Q: What does HSE06 hybrid DFT give for a Si dangling bond (backed by two Si and one Ge, a centre of the Pb family) near the interface of Si0.5Ge0.5(001)/SiO2 interface with Si0.5Ge0.5 pseudomorphically strained to Si (0.9 Å into the Si0.5Ge0.5 from interface 1, total charge 0, reaction: Si-Cl + H2O → Si-OH + HCl) (remark: one path at one site in one model; not checked against measurements)?
A: The forward barrier height is 0.65 eV, the activation energy of the reverse reaction is 0.19 eV and the reaction energy ΔE_r (E_FS − E_IS) is 0.45 eV.